First-principles data

## BaSrAl2Ga2O8 (P-3), -0.5% biaxial strain in the (0001) plane
WC results
calculated E_gap: 3.52 eV

## Pt5Ti (Cmmm, orthorhombic)
EAM (force field) results
V/N: 15.3 Å³ per atom

## ZnCs4P2 (R-3m, rhombohedral), +1.6% (0001) biaxial strain
HSE06 hybrid DFT results
calculated E_gap: 1.42 eV

## antifluorite dicalcium silicide
PET-OMAD-S (machine-learned potential) results
V/N: 29.6 Å³ per atom

## ZnHgMgS3 (Cm, monoclinic)
PET-OMAD-S (machine-learned potential) results
remark: without LO-TO splitting
highest optical phonon frequency at Γ: 349 cm^-1

## Al2In3N2P3 (R3m, rhombohedral), uniaxially strained by +1.2% along [1-100]
r2SCAN meta-GGA results
V/N: 19.4 Å³ per atom

## SnPtYLi (F-43m, cubic)
HSE06 hybrid DFT results
calculated min. direct gap: 1.636 eV

## Na3LiSr2Se4 (Cm)
r²SCAN+rVV10 results
V/N: 26.4 Å³ per atom

## InCo (Pm-3m, cubic)
r2SCAN meta-GGA results
unit-cell edge length a: 3.108 Å
calculated density: 9.606 g/cm3
nearest-neighbor distance averaged over all atoms: 2.692 Å

## LaPtNi (Imma)
PET-OMat-S (machine-learned potential) results
V/N: 18.5 Å³ per atom

## IGZO (R3m, rhombohedral), uniaxially strained by -2% along [0001]
PET-OMAD-S+D3(BJ) (machine-learned potential) results
V/N: 11.4 Å³ per atom

## Pb3ZrSr4O12 (P-1, triclinic), -0.8% (010) biaxial strain
CHGNet 0.3.0 (machine-learned potential) results
V/N: 15.0 Å³ per atom

## HfY2As3 (P-3m1, trigonal), cell parameters taken from Y2HfP3
rev-vdW-DF2 results
N(E) within ~0.2 eV of EF: 0.262 states/eV per atom

## Fr2PBr5 (I4mm)
r²SCAN+D3(BJ)-ATM results
V/N: 39.9 Å³ per atom

## In4CuPd (P4/mmm, tetragonal)
HSE06 hybrid DFT results
calculated E_gap: 0.00 eV

## In2Te5 (I4/m), -4.5% biaxial strain in the (001) plane
HLE16 results
average electronic part of the relative permittivity: 11.75
polarization-averaged long-wavelength refractive index: 3.428

## LaSeO3F (P-1), -3% uniaxial strain along [001]
evGW0@r²SCAN results
calculated min. direct gap: 7.970 eV

## cadmium germanium phosphide chalcopyrite, -2% (110) biaxial strain
HISS results
remark: without LO-TO splitting
highest optical phonon frequency at Γ: 427 cm^-1

## NbCaP2 (R-3m, rhombohedral)
DFT (PBEsol) results
calculated E_gap: 0.00 eV

## Au4Si (I-42m, tetragonal)
r2SCAN meta-GGA results
V/N: 18.1 Å³ per atom

## GaAg2SrSi (I4mm, tetragonal)
HSE06 hybrid DFT results
V/N: 21.3 Å³ per atom

## LiTaN2 (I-42d)
HSE06 hybrid DFT results
formation energy from the elements: -1.04 eV per atom

## NaK2As (F-43m, cubic)
DFT (PBEsol) results
electron effective mass m*: 0.09 m_0

## AlAg2Sr2 (Immm, orthorhombic)
r2SCAN meta-GGA results
remark: without LO-TO splitting
highest optical phonon frequency at Γ: 222 cm^-1

## WCd2MgO6 (R3, rhombohedral)
M06-SX results
calculated E_gap: 4.58 eV

## tantala (Pmmn, orthorhombic), uniaxially strained by +2% along [001]
r2SCAN meta-GGA results
average Poisson strain: -0.378 %

## ZnGeAsSb (Cc, monoclinic)
HSE06 hybrid DFT results
calculated E_gap: 0.65 eV

## Ag3AsS2Te2 (C2, monoclinic)
HISS results
V/N: 26.6 Å³ per atom

## InZnCuTi (Pmmm, orthorhombic)
optB88-vdW results
V/N: 16.3 Å³ per atom

## aluminum selenide (Imm2, orthorhombic)
HISS results
calculated min. direct gap: 2.794 eV
expt.: Al2Se3 (defect wurtzite, P63mc): band gap = 3.1 eV (300 K)

## LiTiNO (Pmmn)
BLYP results
remark: doubtful
electron effective mass m*: 1.01 m_0

## gadolinium pyrosilicate (C2/m, monoclinic)
r²SCAN+SOC results
magnetic moment: 1.27 μB/atom